Calculated properties

| Compound | Space group | System | Functional | Remark | Result | lab value |
|---|---|---|---|---|---|---|
| Ir2InYO7 | Imma, orthorhombic | - | r2SCAN | - | density of states within about 0.4 eV of the Fermi energy 0.424 states/eV per atom; GH 99.73 GPa; VRH Young's modulus 259.6 GPa; ω_max(Γ) of the simulation cell 743.9 1/cm; mixing energy relative to Y2Ir2O7 and In2Ir2O7 in the Fd-3m structure -7.520 meV atom⁻¹; VRH Poisson's ratio 0.302 | - |
| AlAu6La2 | P-3m1, trigonal | (11-20) slab, 6.3 Å film | HSE12 | - | WF 4.17 eV | - |
| ZrLi2O3 | Cmmm, orthorhombic | (100) slab, 10.5 Å film | LDA | - | ionization energy 5.32 eV | - |
| GaIr3Y2 | P6_3/mmc, hexagonal | Zn incorporated on the Ga sublattice (ZnGa), 1 in 6 | HISS | - | density of states within about 0.4 eV of the Fermi energy 0.432 states/eV per atom | - |
| As3Se4 | - | 2D sheet | PBEsol | doubtful | density of states within about 0.4 eV of the Fermi energy 0.357 states/eV per atom | - |
| NiFe3B2 | Fmm2, orthorhombic | - | LDA | - | net magnetization 0.93 μB/atom | - |
| HgCdRbCsSb2 | P3m1, trigonal | neutral missing Rb atom (VRb), 24-atom cell, from the pure elements | AM05 | doubtful: it includes the strain energy of another functional's geometry | defect formation enthalpy ΔHf 2.03 eV | - |
| m-HfO2 | - | Y incorporated on the Hf sublattice (YHf), 25% Y | PBE0 | - | calculated energy gap between occupied and unoccupied states 0.000 eV; total magnetic moment per cell 1 Bohr magnetons; maximum atom-resolved spin moment 0.309 Bohr magnetons | - |
| Ti6Na2O13 | C2/m, monoclinic | Cd incorporated on the Na sublattice (CdNa), 1 in 4 | LDA | doubtful: it includes the strain energy of another functional's geometry | substitutional energy 3.17 eV | - |
| MnHgO3 | R-3, rhombohedral | neutral missing Hg atom (VHg), 40-atom cell | HSE06 | - | calculated largest Eg near the Fermi energy 1.902 eV; calculated energy gap between occupied and unoccupied states 0.446 eV; total magnetic moment per cell 2 Bohr magnetons; maximum atom-resolved spin moment 2.781 Bohr magnetons | - |
| CuNi2Ru | P-6m2, hexagonal | - | SevenNet-l3i5 (machine-learned potential) | - | volume per atom 12.0 Å³/atom | - |
| FeCo4Pt | - | (10-10) film, about 10 Å thick | PBEsol | - | net magnetization 1.66 μB/atom | - |
| μ-phase Ni7Ta6 | - | (10-11) slab, 12.3 Å film | HSE06 | - | WF 4.27 eV | - |
| NiCrMg6O8 | P4/mmm, tetragonal | - | PBEsol | - | density of states within about 0.4 eV of the Fermi energy 0.156 states/eV per atom; spin polarization near the Fermi level -29.56 %; maximum atom-resolved spin moment 2.868 Bohr magnetons | - |
| Ru5Zr4Y | P4/mmm, tetragonal | (110) slab, 9.2 Å film | r2SCAN+rVV10 | - | WF 4.22 eV | - |
| CoIr3 | Imm2, orthorhombic | - | PBEsol | - | volume per atom 13.4 Å³/atom | - |
| AlCuNiZr | P-6m2, hexagonal | Na incorporated on the Zr sublattice (NaZr) (8-fold site), 1 in 8 | r2SCAN | - | substitutional energy 2.52 eV | - |
| V3C2 | R-3c, rhombohedral | (0001) slab, 4.6 Å film | r2SCAN | - | calculated electronic band gap 0.00 eV | - |
| Li2ZnSiS4 | I-4 | (100) surface, 5.5 Å film | HSE06 | - | calculated electronic band gap 3.86 eV | bulk Li2ZnSiS4 (orthorhombic): band gap = 3.9 eV |
| NbSe2 | Cm, monoclinic | - | vdW-DF3-opt2 | - | density of states within about 0.4 eV of the Fermi energy 0.748 states/eV per atom | - |
| Sn6MgCa | P4/mmm, tetragonal | Y incorporated on the Ca sublattice (YCa), 1 in 4 | HSE06 | - | density of states within about 0.4 eV of the Fermi energy 0.411 states/eV per atom | - |
| Pb2CdS3 | Cmcm | (001) surface, 11.7 Å film | PBEsol | - | EA 3.53 eV | - |
| CuPbF4 | C2/m, monoclinic | (010) slab, 11.5 Å film | HSE06 | doubtful: the cells may differ in a second way, such as a distortion that only some of them made, so their differences needn't come from the stated change | EA 4.84 eV | - |
| Al3PtY3Si2 | P-62m, hexagonal | neutral missing Y atom (VY), 27-atom cell | PBEsol | - | density of states within about 0.4 eV of the Fermi energy 0.333 states/eV per atom | - |